{"compound": "zinc-blende AlAs", "space_group": "F-43m", "method": "r²SCAN", "bulk modulus [GPa]": 76, "experimental value": "bulk modulus = 77 GPa (zincblende)"}
{"compound": "anatase TiO2", "space_group": "I41/amd", "system": "ion: O, by: vacancy, directions: 1", "method": "r²SCAN+rVV10 (on a learned potential's structures, which DFT didn't relax again where its forces were small, with any size correction from that potential's own relaxations)", "migration barrier for O by vacancies along the easiest path [eV]": 0.06}
{"compound": "Ta2SiB2", "space_group": "Pmmn", "method": "r²SCAN", "net moment [μB/atom]": 0.00}
{"compound": "CdZnSn2O6", "space_group": "R3", "method": "HSE06", "calculated least direct gap [eV]": 2.73, "calculated band gap with spin-orbit coupling [eV]": 2.72}
{"compound": "ZnGa3ON3", "space_group": "P1", "method": "r²SCAN+rVV10", "density [g/cm³]": 6.04, "energy above competing phases [meV/atom]": 32, "cohesive energy [eV/atom]": 4.43}
{"compound": "Rh11PdIn20Ga4Te4", "space_group": "Amm2", "system": "(301) surface", "method": "r²SCAN", "adsorption energy of whole CO2 in r2SCAN [eV]": -0.19}
{"compound": "MgCoGa4", "space_group": "Pmma", "method": "r²SCAN+rVV10", "bulk modulus [GPa]": 95}
{"compound": "Ge2SiO6", "space_group": "P42/mnm", "system": "ion: O, by: vacancy, directions: 3", "method": "r²SCAN (on a learned potential's structures, which DFT didn't relax again where its forces were small, with any size correction from that potential's own relaxations)", "migration barrier for O by vacancies in all three directions [eV]": 2.21}